Computed values

Q: What does r²SCAN+rVV10 give for I-42d CuGaSe2(101) on P3121 BaZnO2(10-12), fit 2?
A: The work of interfacial separation is 1.55 J/m2, the shortest nearest-neighbor distance across the interface is 1.81 Å and the interfacial dipole is 1.19 eV.

Q: What does r²SCAN+rVV10 with HSE06 band edges give for Hf2S(10-12)/MgSiAs2(110) (remark: this method failed a lab check: a barrier's change between two metals on one substrate)?
A: The barrier height ΦBn is 0.556 eV and the barrier height ΦBp is 1.20 eV.

Task: estimate the r²SCAN+rVV10 with HSE06 band edges result for Re(10-10)/NbBO4(110) (remark: this method failed a lab check: a barrier's change between two metals on one substrate).
Answer: barrier height ΦBn 0.463 eV and barrier height ΦBp 3.84 eV

Q: What does r²SCAN+rVV10 with HSE06 band edges give for BAs(100)/CsH(100), lattice match 2?
A: The band offset VBM(BAs) − VBM(CsH) is -0.0271 eV and the band offset CBM(BAs) − CBM(CsH) is -1.49 eV.